Simulation summary

crystal, space group, case, experiment, theory, remark, electron affinity (EA) [eV]
low cristobalite (SiO2), -, "(001) surface plane, thickness t = 7.0 Å", "SiO2 (amorphous): electron affinity 0.9 eV (300 K, approximate)", HSE06, -, 4.09
Li2PtF6 (001) surface, No. 136, thickness t = 4.6 Å, -, PBEsol, -, 4.36
ZnTiMoO6, Cm, "(010) surface, 7.3 Å film", -, LDA, -, 4.54
SnSi2Ge3 (11-20) surface, No. 156, H-capped slab of thickness 4.0 Å, -, PBE, -, 2.95
In2SeS, No. 160, "2D form, thickness of 2 layers", -, HSE06@PBE, doubtful, 4.23
Sc3AlN4 (010) surface, No. 11, thickness t = 4.6 Å, -, SCAN, -, 2.17
AlBAs2, -, "slab model of the (11-20) surface, approx. thickness: 9 Å, orientation: {110} (parent cubic basis), substitution: P for outermost As", -, WC, -, 4.70
wurtzite AgBr (11-20) surface, -, thickness t = 4.4 Å, AgBr (Fm-3m): electron affinity 3.5 eV (approximate value), PBEsol, -, 3.76
GaS, -, "neutral S-on-Ga antisite in a sheet, 36-atom cell", -, PBE+D3, doubtful, 5.80
NaO3Br, P213, "(001) surface, 6.7 Å film", -, PBE, -, 2.00
Ga3P2As (010) surface, No. 44, thickness t = 5.9 Å, -, revPBE, -, 4.65
WMoSe4, No. 51, "2D form, 1L nanosheet", -, HSE06@PBE, -, 3.27
thortveitite-type In2Ge2O7 (110) surface, No. 12, thickness t = 10.6 Å, -, PBE, -, 5.86
InAlNSb, P3m1, "(11-20) surface, 7.7 Å film", -, r²SCAN, -, 4.61
Si3H, -, "2D form, F substituted for the outermost H atoms", -, HSE06, -, 5.57
wurtzite SiC (10-10) surface, -, H-capped slab of thickness 5.4 Å, -, RPBE, -, 1.51
SnSiO4 (100) surface, No. 31, thickness t = 6.0 Å, -, HSE06+D3(BJ), "doubtful: the cells may differ in a second way, such as a distortion that only some of them made, so their differences needn't come from the stated change", 5.95
PbSbAsO6 (11-20) surface, No. 149, thickness t = 7.8 Å, -, PBE, -, 4.74
InGa2Al2Sb5, Imm2, "(100) surface, 8.9 Å film", -, PBE, -, 3.90
WSeTe, No. 186, "2D form, thickness of 4 layers", -, r²SCAN, doubtful, 5.49
HfO2 (100) surface, No. 29, thickness t = 10.5 Å, HfO2 (phase not stated): electron affinity 2.7 eV, LDA, -, 3.33
zinc-blende GaAs (110) surface, -, thickness t = 6.1 Å, "electron affinity 4.07 eV (single crystal, (110) face, photoelectric threshold minus gap)", PBEsol, -, 4.74
TiSiC2 (11-20) surface, No. 186, thickness t = 4.8 Å, -, PBE, -, 3.93
Li3Sb, P63/mmc, "(11-20) surface, 9.1 Å film", "Li3Sb (hexagonal, P63/mmc): electron affinity 2.9 eV (n-type photocathode)", LDA, -, 3.49
Sb2As2P3I3, -, 2D form, -, PBEsol, doubtful, 5.00
In2Ga2Se3Te, Pm, "sheet, 1 layer", -, PBEsol+D3(BJ), doubtful, 3.98
SnCd2F6 (100) surface, No. 139, thickness t = 7.9 Å, -, HSE06@PBE, -, 3.96
SnGeO4 (100) surface, No. 65, thickness t = 12.9 Å, -, revTPSS, -, 7.07
lautite (CuAsS), Pnma, "(100) surface, 17.1 Å film", -, r²SCAN, -, 4.26
HgS (10-10) surface, No. 186, thickness t = 3.6 Å, -, LDA, -, 4.21
Gd2O3, -, "(0001) film, about 12 Å thick", -, PBEsol, -, 2.85
tetragonal YOCl, P4/nmm, "(100) surface, 9.8 Å film", -, LDA, -, 1.70